Computed values

formula, symmetry, case, functional, remark, result
Rb2AgNbO4, I-42m, -, DFT-PBEsol, without LO-TO splitting, ω_max(Γ) 774 cm^-1
1T-platinum(IV) selenide, No. 164, -, rev-vdW-DF2, without LO-TO splitting, ω_max(Γ) 213 cm^-1
Mn3Se4, No. 227, on the lattice of Ni3Se4, DFT-r2SCAN, -, net magnetization 1.72 μB/atom
KVSe2, No. 194, -, DFT (LDA), -, Debye temperature from elastic constants 356.6 K
Ga4AlAsBi4, No. 44, -, PET-OMat-S (machine-learned potential), -, formation enthalpy 0.01 eV/atom
Hf4NbN4, No. 87, -, DFT-HSE06, -, lowest ω_opt(Γ) (< 0 if imaginary) 123.8 cm^-1
AuSnBi, R-3m, -, rVV10, -, lowest ω_opt(Γ) (< 0 if imaginary) 33.07 cm^-1
PbMg5Se4Te2, P3m1, -, EV93, -, me* 1.00 m0